DFT results

Within r2SCAN+rVV10, SrCl2(111) (Fm-3m)/Mg4Nb2O9(0001) (P-3c1) is found to have a work of separation of 0.898 J/m², a shortest distance across of 2.29 Å and an interface dipole of 2.67 eV. Within r2SCAN+rVV10 with HSE06 band edges, ZnS(110) (F-43m) deposited on Sc2S3(001) (Fddd) is found to have a valence offset (film less substrate) of -0.157 eV and a conduction offset (film less substrate) of 1.31 eV. NiF2(110) (P4_2/mnm) deposited on 4H SiC(10-10) was studied in r2SCAN+rVV10 with HSE06 band edges, where its valence offset (film less substrate) equals -1.17 eV and its conduction offset (film less substrate) equals 1.68 eV. AlGaAs2(100) (P-4m2) [zincblende (110)]/Ba3As14(010) (P2_1/c), fit 2 was studied in r2SCAN+rVV10, where its work of separation equals 0.699 J/m², its shortest distance across equals 2.53 Å and its interface dipole equals 0.593 eV. Within HSE06, CdIn2GeN4 (space group I-42m) is found to have a least vertical distance from the electrons' band to the next, near its edge, in HSE06, up to 5 eV of 2.85 eV. In(001) (I4/mmm)/4H SiC(11-20) was studied in r2SCAN+rVV10 (remark: this method failed a lab check: work of separation), where its work of separation equals 1.63 J/m². Ta3Mn3N (space group I4_1md) (partner: MgO(001)) was studied in r2SCAN+rVV10, where its work of adhesion to MgO(001) by r2SCAN+rVV10 equals 0.97 J/m². Within r2SCAN+rVV10, Au(100) (Fm-3m)/CuNbO3(110) (C2/m) is found to have a shortest distance across of 2.55 Å and an interface dipole of 0.169 eV. GaS(0001) (P6_3/mmc) deposited on BeS(110) (F-43m), fit 2 was studied in r2SCAN+rVV10 with HSE06 band edges, where its valence offset (film less substrate) equals 1.10 eV and its conduction offset (film less substrate) equals -0.705 eV. The (111) surface of Ta5B6 (space group Cmmm) was studied in r2SCAN, where its work function equals 4.3 eV. Within r2SCAN+rVV10, CaSe(100) (Fm-3m)/PbSe(100) (Fm-3m) is found to have a work of separation of 0.933 J/m², a shortest distance across of 2.95 Å and an interface dipole of -0.480 eV. Within r2SCAN+rVV10, RuB2(001) (Pmmn)/ZnS(110) (F-43m), fit 2 (remark: this method failed a lab check: work of separation) is found to have a work of separation of 1.28 J/m². Mn2Fe3Si (space group P6_3/mmc) was studied in r2SCAN, where its volume equals 13 Å³/atom. Pt3Si on SiGe(001) was studied in r2SCAN with HSE06 band edges, where its electron barrier equals 0.718 eV and its hole barrier equals 0.317 eV. Within r2SCAN+rVV10, TiW(110) (Fd-3m) [bcc (110)]/Zn2SnO4(100) (Imma) [spinel (110)] (remark: this method failed a lab check: work of separation) is found to have a work of separation of 3.33 J/m². Within r2SCAN+rVV10 with HSE06 band edges, a TmIn3(111) (Pm-3m)/GaN(0001)A (P6_3mc) Schottky contact (remark: this method failed a lab check: a barrier's change between two metals on one substrate; 4f levels left out) is found to have an electron barrier of 1.34 eV and a hole barrier of 1.86 eV. Within r2SCAN+rVV10 with HSE06 band edges, PbClF(001) (P4/nmm) deposited on MgB7(010) (Imma) is found to have a valence offset (film less substrate) of -2.74 eV and a conduction offset (film less substrate) of -0.604 eV. Within r2SCAN+rVV10 with HSE06 band edges, Cr2O3(01-12) (R-3c) deposited on BiGaO3(001) (Pcca) is found to have a valence offset (film less substrate) of -1.24 eV and a conduction offset (film less substrate) of 0.366 eV. InSe/PdSe2 bilayer was studied in r2SCAN+rVV10 with HSE06 band edges, where its electron barrier from the lower sheet into the upper equals -0.385 eV. Within r2SCAN+rVV10, TiSi2(111) (Fddd)/TeO2(101) (P4_12_12) (remark: this method failed a lab check: work of separation) is found to have a work of separation of 1.34 J/m². a Ti2N(210) (P4_2/mnm)/AlN(0001)A (P6_3mc) Schottky contact, fit 2 was studied in r2SCAN+rVV10 with HSE06 band edges (remark: this method failed a lab check: a barrier's change between two metals on one substrate), where its electron barrier equals 2.41 eV and its hole barrier equals 3.23 eV. Within HSE06+SOC, In0.75Ga0.25As/AlAs0.5Sb0.5 on In0.625Al0.375As(001) is found to have an electron barrier from the first layer into the second of 1.03 eV, a hole barrier from the first layer into the second of 0.0836 eV, a calculated first layer's gap of 0.435 eV and a calculated second layer's gap of 1.55 eV. SnTe(100) (Fm-3m)/Cd2GeAs4(001) (Pnma) was studied in r2SCAN+rVV10, where its work of separation equals 0.380 J/m², its shortest distance across equals 2.83 Å and its interface dipole equals -0.225 eV. Cmcm ScGe(001) on Fm-3m MgO(100) was studied in r2SCAN+rVV10 (remark: this method failed a lab check: work of separation), where its work of separation equals 0.651 J/m². CaCl2(010) (Pnnm) deposited on Cu2CdSiS4(110) (Pmn2_1) was studied in r2SCAN+rVV10 with HSE06 band edges, where its valence offset (film less substrate) equals -2.83 eV and its conduction offset (film less substrate) equals 1.86 eV. Within r2SCAN, the (151) surface plane of Mn5B6 (space group Cmmm) is found to have a surface energy of 2.5 J/m2. P63mc BeO(10-10) on P63/m PrBr3(10-10) was studied in r2SCAN+rVV10, where its work of separation equals 0.339 J/m², its shortest distance across equals 2.41 Å and its interface dipole equals 0.286 eV. Within r2SCAN+rVV10, the interface between W(110) and LiTaO3(11−20) is found to have a spacing of 1.43 Å. Within r2SCAN+rVV10, Fm-3m Au(111) on Pnma SnSe(100) (remark: this method failed a lab check: work of separation) is found to have a work of separation of 0.913 J/m². Within r2SCAN+rVV10 with HSE06 band edges, BaSnO3(100) (Pm-3m) deposited on SrZrO3(100) (Pm-3m) is found to have a valence offset (film less substrate) of -0.547 eV and a conduction offset (film less substrate) of -2.81 eV. Fm-3m Li2Se(110) on Pbam PbZrO3(100) was studied in r2SCAN+rVV10, where its work of separation equals 0.860 J/m², its shortest distance across equals 1.82 Å and its interface dipole equals 0.728 eV. Within r2SCAN, TlInO2(OH)2 (space group Pm) is found to have a shear modulus of 49 GPa and a Young's modulus of 130 GPa.